ωB97M-V with measured sublimation enthalpies and rev-vdW-DF2's formation energy of the solid predicts that the reaction 2 MoOCl4(g) + 2 SiH4(g) → MoSi2(s) + MoO2Cl2(g) + 3 Cl2(g) + 4 H2(g) (remark: this method missed its lab check) has a ΔrH(298 K) of 2.76 eV. G0W0@ωB97X-D3(BJ)//ωB97X-D3(BJ) predicts that gaseous La(OMe)2 (name: dimethoxolanthanum) (remark: not checked against measurements) has a binding energy of occupied level 7, counted from the highest, with levels of like energy grouped of 20.9 eV, a binding energy of occupied level 8, counted from the highest, with levels of like energy grouped of 21.2 eV, a binding energy of occupied level 9, counted from the highest, with levels of like energy grouped of 25.2 eV, a binding energy of occupied level 10, counted from the highest, with levels of like energy grouped of 25.4 eV, a binding energy of occupied level 11, counted from the highest, with levels of like energy grouped of 25.4 eV and a binding energy of occupied level 12, counted from the highest, with levels of like energy grouped of 29.7 eV. rev-vdW-DF2//r2SCAN+rVV10 gives the reaction SiH4(g) + H* → SiH3* + H2(g) (exchange with a surface group; the molecule's Si atom gives one of its own H atoms to the leaving group, and takes the surface's) at a surface Si atom on H-covered 4H-SiC(0001) (0.98 nm² cell) (remark: not checked against measurements) an overall reaction energy at the best site found, separated reactants to separated products of 0.11 eV. rev-vdW-DF2 predicts that the band of the In-O stretch of OH bonded to Ga and In (mixed with the Ga-O stretch of OH bonded to Ga and In; one mode per cell) at the reacting site after the step O-H* + AlMe3 → O-AlMe2* + CH4 on amorphous InGaZnO4 surface with 6.9 OH groups per nm² (1.2 nm² cell) (remark: such values missed their lab check in r2SCAN+rVV10; one small patch, and a learned potential made the glass; the product may have lower forms; less sure, as it couples to atoms that were held) has a harm. freq. of 443 cm^-1. r2SCAN gives a Ga atom (neighbours O at 1.85, 1.86, 1.92 and 1.96 Å; nearest metal Ga at 3.03 Å; 3.26 Å from the defect) at interstitial H (charge +1; as a hydroxyl; nearest metals Ga at 2.4 Å, Ga at 2.5 Å, Ga at 2.8 Å, Ga at 3.0 Å and Ga at 3.1 Å) in amorphous Ga2O3 (a-Ga2O3) (remark: not checked against measurements; a learned potential made the glass; includes a lasting rearrangement of the glass; without the cell's charged background, about 0.2 eV higher per unit of positive charge; with the core hole its sign may differ) an initial-state Ga 1s core-level shift (CLS) from the mean Ga binding energy in the defect-free film of 0.37 eV and a Ga 1s binding energy shift in the initial-state approximation, relative to the same atom without the defect of 0.44 eV. r2SCAN+rVV10 gives the etch step (*N)2(*NH)Si(CF3) + H2O(g) → (*N)2(*NH)Si(OH) + CHF3(g) (H2O replacing CF3) on NH2/NH-terminated β-Si3N4(0001) (6.0 NH2/nm², 6.0 NH/nm²) (1.50 nm² cell) a newly formed Si–O bond distance in the product state of 1.64 angstrom. transition-state theory on r2SCAN+rVV10 with rev-vdW-DF2's prefactor gives a single Zr adatom on bare β-Mo2N(001) (remark: this method missed its lab check on barriers; the slab's magnetism may be an artefact) a per-path rate constant for hopping in the lowest-barrier direction at 25 °C of 0.088 s⁻¹, a per-path rate constant for hopping in the lowest-barrier direction at 100 °C of 41 s⁻¹, a per-path rate constant for hopping in the lowest-barrier direction at 250 °C of 45000 s⁻¹ and a per-path rate constant for hopping in the lowest-barrier direction at 400 °C of 2.2e+06 s⁻¹. HSE06 on r2SCAN geometries predicts that an O atom (bonded to 3 In and 1 Zn at 2.00 to 2.42 Å) in amorphous In-Zn oxide (In:Zn = 5:1) (defect-free, quenched sample 7) (remark: such values missed their lab check; a learned potential made the glass) has a nuclear quadrupole coupling constant C_Q of ¹⁷O of -3.71 MHz. r2SCAN gives ZnO in P63mc (wurtzite structure, under a constant hydrostatic pressure of 8 GPa, in shear on (0001) along [1-100], other stresses relaxed, stress and strain counted from the hydrostatic state) a relative change in shear-plane spacing at 21% shear strain of 0.6 %, a relative change in shear-plane spacing at 24.5% shear strain of 0.6 %, a relative change in shear-plane spacing at 28% shear strain of 0.6 %, a relative change in shear-plane spacing at 31.5% shear strain of 0.6 %, a relative change in shear-plane spacing at 33.2% shear strain of 0.7 % and a relative change in shear-plane spacing at 35% shear strain of 0.7 %. r2SCAN+rVV10//rev-vdW-DF2 gives the reaction Al(N(CH3)2)2(Me-amd)* → Al(N(CH3)2)2* + Me-amd* on Al/Cu-terminated η2-CuAl(001) (axes b < c < a) (Me-amd: N,N'-dimethylacetamidinate) (remark: the same calculation in rev-vdW-DF2 missed its lab check; the barrier may be too low, as DFT didn't follow the whole path) a forward barrier Ea,fwd, referenced to the adsorbed reactant of 0.99 eV and a saddle-point energy with respect to the gaseous reactant of -2.37 eV. HSE06 on r2SCAN+rVV10 geometries gives Lu-doped layered hexagonal GaN (33.3% of cation sites, layers held flat) (clamped to the wurtzite phase's (0001) plane at -1% biaxial strain, one quasi-random Ga32Lu16N48 cell) (remark: this method missed its lab check) a calculated band-gap energy (counting any defect levels) of 2.83 eV. rev-vdW-DF2 gives breakdown of CCHCHCHC already adsorbed on iridium (100) into CHCHC* and CHC* a breaking C–C bond length in the transition state of 2.04 angstrom, a magnitude of the imaginary vibrational wavenumber at the saddle point, slab kept rigid of 508 cm^-1, a total net Bader charge of the adsorbed species in the TS geometry of -0.76 e and a zero-point energy contribution to the forward activation barrier of -0.10 eV. r2SCAN+rVV10 gives the reaction Ge-Se + NH3 → Ge-NH2 + H-Se of one molecule with one Ge-Se bond in amorphous GeSe (at the bond with the lowest transition state found) (remark: barely checked against measurements; a learned potential made the glass; probably about 0.2 eV too low, to judge by coupled cluster on molecules) a barrier height from the molecule's lowest-energy configuration adjacent to the bond of 1.40 eV. rev-vdW-DF2 gives the reaction NiCl* → Ni* + Cl* on Ni-terminated δ-Ni2Si(100) (axes b < a < c) precovered with 15.3 Si per nm² (1.05 nm² cell) (remark: this method puts whole depositions too far uphill; a bond is so stretched that an adsorbate may be little more than its pieces) a reaction energy with each species adsorbed separately of -0.31 eV. TASK gives an N dangling bond (backed by two Ga and one Al) with Se in place of the N near the interface of Al2O3 on Al0.25Ga0.75N(0001) (1.3 Å into the Al0.25Ga0.75N from interface 2, the N face, (000-1), of Al0.25Ga0.75N against Al2O3) (remark: one site in one model; shallow levels aren't counted) a charge state stable throughout the band gap of Al0.25Ga0.75N of 0.00 e. r2SCAN+rVV10 on r2SCAN geometries gives an extra Y atom in amorphous SiO2 with one OH group to six Si (charge +1, mean over cells) (remark: not checked against measurements; the glass is a bond-switching model; a lower path may be missing; a saddle is unconfirmed) an Em for migration 10 Å away from the lowest-energy site of 3.98 eV. r2SCAN predicts that the vacancy-Y pair (V_O–Y_Al) in corundum (Al2O3) (net spin 1 μB at charge +1 and 0 μB at charge 0) (remark: this method missed its lab check) has a (+/0) level relative to the valence band maximum of 3.60 eV and a (+/0) level's depth below the conduction band minimum of 3.55 eV. ωB97X-D3(BJ) predicts that the product complex for the gas-phase ligand-exchange reaction Al(C2H5)(CH3)2 + Zn(C2H5)2 → Al(C2H5)2(CH3) + Zn(C2H5)(CH3) (singlet) has a distance between the Zn and C atoms that become bonded in the reaction of 2.12 angstrom and a Mayer bond order (MBO) of the Zn–C bond created during the reaction of 0.62. HISS predicts that hydrogen interstitial defect in a-In-Si-O, In/Si = 14/1 (152-atom sample no. 3, Fermi level at the conduction band minimum, against ½H2) (remark: a learned potential made the glass; the activation energy is too high, to judge by measurements on In-Ga-Zn oxides) has an E_f + Em (lowest formation energy, long-range migration barrier), q = +1 of 0.10 eV. PBEsol on rescaled r2SCAN geometries predicts that a free-standing 2.14 nm thick (001) film of tetragonal Ru2Al3 in I4/mmm (15 atomic layers, both faces Al-terminated and cut 1.26 Å above the next Ru layer) (remark: this method missed its lab check on elements' work functions) has a work function Φ of 3.35 eV. PBEsol ΔSCF on r2SCAN geometries predicts that Ti on Hf's site next to a vacancy of Hf in HfSiO4 in I41/amd (charge 0, atom: Ti with 7 O at 1.84 to 2.18 Å, part of the defect) (remark: such values missed their lab check, which had only other elements) has a Ti 2p binding energy minus that of titanium substituting for hafnium in charge state 0 of -0.26 eV. rev-vdW-DF2 predicts that the reaction Ni(tmeda)* → Ni* + tmeda* on Al-terminated NiAl(100) (tmeda: tetramethylethylenediamine) (remark: this method puts whole depositions too far uphill) has a reaction energy with each species adsorbed separately of 0.25 eV. HSE06-D3(BJ)//r2SCAN+rVV10 predicts that the reaction La-O-H* + SiH3(NiPr2) → La-O-SiH3* + HNiPr2 (next cycle's ligand exchange; following O-H* + LaCp3 → O-La(C5H5)2* + CpH and then O-La(C5H5)2* + H2O → O-La(C5H5)(OH)* + CpH and then O-La(C5H5)(OH)* + H2O → O-La(OH)2* + CpH; the grafted La is bonded to two O and two OH of the surface) on (101) face of α-cristobalite (SiO2) bearing 4.9 single silanols (≡Si–OH) per square nanometre (1.63 nm² cell) (remark: not checked against measurements; the reference surface relaxed to a lower form; the starting fragment isn't quite the equation's) has a ΔE_ads of the pre-reaction complex (negative when bound) of -1.17 eV, a reaction energy after byproduct desorption, relative to the separated reactants of -0.51 eV, a reaction energy ΔE at the best site sampled, with reactants and products at infinite separation of -0.71 eV, a pre-desorption reaction energy E_rxn (vs. separated reactants) of -1.34 eV and a gaseous product desorption energy of 0.83 eV. rev-vdW-DF2 gives CH2 substituting for Te in freestanding monolayer 2H-MoTe2 (remark: such values missed their lab check) a (0/−) level relative to the valence band maximum of 1.25 eV, a (0/−) level's depth below the conduction band minimum of -0.14 eV and a (0/-1) transition level referenced to vacuum of -3.83 eV.